crystal; symmetry; case; theory; remark; result
H2* + Br* → HBr* + H* on Si-terminated HfSi(210) (axes b < c < a); -; -; rev-vdW-DF2; not checked against measurements; ΔEr (each adsorbed species calculated separately) 1.38 eV
Hf1 O4 Zr1; Pc; pair made of scandium substituting for hafnium and silicon substituting for hafnium, polar orthorhombic phase, Hf and Zr in alternate (001) planes, charge 0, spin 1/2, about C1 symmetry, nucleus: Zr with 7 O at 2.04 to 2.34 Å, 3.53 Å from the atom with the most spin; PBEsol on HSE06 geometries; "a lower, rearranged state exists; the isotropic part is numerically unsure by about 3 MHz; the isotropic part lacks core polarization"; ⁹¹Zr isotropic hyperfine coupling constant 3.99 MHz
α-Al2O3; -; pair made of gallium substituting for aluminum and a hydrogen interstitial, charge 0, spin 1/2, about C3 symmetry, nucleus: Al with 6 O at 1.85 to 1.98 Å, 3.67 Å from the atom with the most spin, mean of 3 alike, the lower in isotropic coupling's size of 2 such; hybrid DFT (HSE06); this charge is never the stable one; "²⁷Al CQ 2.18 MHz; nuclear quadrupole coupling asymmetry η 0.68; net unpaired spin inside the atomic Voronoi polyhedron 0.001 electrons"
rutile TiO2; -; nickel substituting for titanium, charge -1, spin 1/2, about C2h symmetry, nucleus: O with 2 Ti at 1.87 to 2.02 Å and 1 Ni at 1.91 Å, 1.91 Å from the atom with the most spin, mean of 4 alike; PBEsol on HSE06 geometries; -; "isotropic part of the ¹⁷O hyperfine tensor -10.2 MHz; anisotropic part b of the ¹⁷O hyperfine interaction (A∥ = a_iso + 2b) -0.40 MHz; quadrupolar coupling constant χ of oxygen-17 -5.44 MHz; net unpaired spin inside the atomic Voronoi polyhedron -0.002 electrons"
non-crystalline In–Ga–Zn oxide with [In]:[Ga]:[Zn] = 1:2:1; -; "O vacancy with one H 3.8 Å away (charge 0; as H on metal; the missing O was bonded to 1 In and 2 Ga; the metals nearest to the vacant site are In at 1.5 Å, Ga at 1.8 Å, Zn at 2.3 Å, Ga at 2.8 Å and Zn at 3.7 Å)"; DFT (r2SCAN); "not checked against measurements; a learned potential made the glass; this form is never the stable one in HSE06"; "standard deviation σ of the entire In, Ga and H hyperfine pattern in ESR 309.3 mT; rms width of the whole ESR spectrum from In, Ga and H hyperfine coupling with the dominant nucleus omitted 18.8 mT; effective fraction of the ~170-atom cell over which the spin is delocalised (participation ratio) 0.051"
Mg_Ga near the a-SiO2/a-InGaZnO4 interface; -; 2.7 Å into the amorphous InGaZnO4 from interface 1; DFT (r2SCAN); "one site in one model; a metastable level in HSE06; the glass itself may hold the carrier; involves a charge at which the stack's own anions bond to each other; the same calculation in HSE06 missed its lab check"; thermodynamic charge-state transition energy (+1/0) measured from the valence band top of amorphous InGaZnO4 0.33 eV
Al-Mo co-doped m-Hf0.5Zr0.5O2 (P21/c), 12.5 cat% Al and 6.25 cat% Mo; -; stress-free, one quasi-random Hf13Zr13Al4Mo2O64 cell; HSE06 on r²SCAN+rVV10 geometries; not checked against measurements; ΔE relative to the polar Pca2_1 phase -73.2 meV per formula unit
non-crystalline In–Ga–Zn oxide with [In]:[Ga]:[Zn] = 2:1:3; -; "O atom (bonded to 1 In and 3 Zn; 3.16 Å from the defect) at interstitial H (charge +1; as a hydroxyl; nearest metals Zn at 2.3 Å, Zn at 2.5 Å, Zn at 2.5 Å, Zn at 2.6 Å and Ga at 2.8 Å)"; LAK on r²SCAN geometries; "such values missed their lab check; a learned potential made the glass"; ¹⁷O quadrupolar coupling constant C_Q -1.72 MHz
a-InZnO (In:Zn = 1:2); -; "Zn atom (bonded to 4 O; 3.83 Å from the defect) at an O vacancy (charge +2; the missing O was bonded to 3 In and 1 Zn; nearest metals In at 2.2 Å, Zn at 2.2 Å, In at 2.5 Å, In at 2.5 Å and Zn at 3.2 Å)"; LAK on r²SCAN geometries; "such values missed their lab check; a learned potential made the glass; includes a lasting rearrangement of the glass"; ⁶⁷Zn NMR quadrupolar coupling parameter C_Q 21.2 MHz
hydroxylated (101) face of α-cristobalite SiO2 with 4.9 OH nm⁻² present as single silanols; -; band of the O-H stretch of OH bonded to Si (one mode per cell) at the reacting site after the step O-MoOCl3* + H2S → O-MoOCl2(SH)* + HCl (earlier: MoOCl4 binds at O-H and loses Cl as HCl), 1.6 nm² cell; DFT (PBEsol); the product may have lower forms; mean bond length ⟨r⟩ of the stretching bonds 0.972 Å
OH-terminated m-ZrO2(001) (7.5 bridging OH nm⁻²); -; "C atom (in C5H7O2; bonded to H and 2 C) of reacted acetylacetone (enol) (split into C5H7O2 (on Zr) and H (on O)), coverage 0.93 per nm²"; r²SCAN+rVV10; other products may be lower; "d(C–H) 1.08 Å; lower end of the C–C bond-length range 1.39 Å; max. C-C bond distance 1.41 Å; vertical distance above the highest heavy atom of the adsorbate-free surface 3.2 Å"
Al1 N1; -; ruthenium interstitial, charge +2, no free-carrier scattering, 1e20 defects/cm³, averaged over directions; PBEsol (partly with r²SCAN force constants) + T-matrix and Boltzmann transport; "the same calculation in r2SCAN missed its lab check on dopants that give free carriers; the defect's scattering is probably a little low"; "κph at 300 K for a 20 nm phonon-boundary scattering length 23.9 W/m-K; κph at 300 K for a 100 nm phonon-boundary scattering length 43.9 W/m-K; κph at 300 K for a 1000 nm phonon-boundary scattering length 68.2 W/m-K"
interface model of monoclinic HfO2(001) on a-SiO2; -; "Si atom (bonded to 1 H at 1.48 Å and 4 O at 1.67 to 1.76 Å; bonded to the added H; 4.7 Å into the amorphous SiO2 from the interface) at interstitial H (charge -1; 4.7 Å into the amorphous SiO2 from the interface) in a stack"; PBEsol ΔSCF on HSE06 geometries; "atoms' shifts narrowly missed their lab check; one small model of the interface; the frozen core made Si's shifts 12% too large in test molecules"; "Si 2p XPS peak shift toward higher binding energy from the average position inside the amorphous SiO2 before the defect is introduced -2.39 eV; Si 2p binding energy shift due to initial-state effects, relative to the line averaged over the interior of the amorphous SiO2 before the defect is introduced -2.06 eV; final-state term in ΔEB(Si 2p), taking the interior mean of the defect-free amorphous SiO2 as zero -0.33 eV"
a-GaZnO (Ga:Zn = 1:5); -; "O atom (bonded to 4 Zn; 3.08 Å from the defect) at an O vacancy holding two H (charge 0; as two H on metals; the missing O was bonded to 1 Ga and 3 Zn; nearest metals Zn at 1.6 Å, Ga at 2.0 Å, Zn at 2.2 Å, Zn at 2.3 Å and Ga at 3.3 Å)"; DFT (r2SCAN); "such values missed their lab check; a learned potential made the glass"; "¹⁷O quadrupolar coupling constant C_Q -1.92 MHz; asymmetry parameter of the nuclear quadrupole interaction 0.51"
Zn-Ti co-doped wurtzite AlN with 16.7% Zn and 16.7% Ti on the cation sites; -; (0001) film at -1% biaxial strain, one quasi-random Al32Zn8Ti8N48 cell, uniform polarization reversal through the layered hexagonal structure; r²SCAN+rVV10; not checked against measurements; "ferroelectric switching energy barrier 401.4 meV per formula unit; total energy change on polarization reversal with the dopant configuration frozen -2.3 meV per formula unit; half the switched polarization along c 133.8 μC/cm2"
Ga1 P1; F-43m; primary Ga recoil, bonded to 4 P, 144-atom cell at 0 K, kicked along [-1 -0.72 0.65], 11° from pointing at a bonded neighbour, on a line that passes 0.5 Å from the P atom 2.3 Å ahead, one trajectory after a recoil of 17.2 eV; RPBE on r²SCAN geometries; not checked against measurements; maximum potential energy along the trajectory relative to the perfect crystal 13.56 eV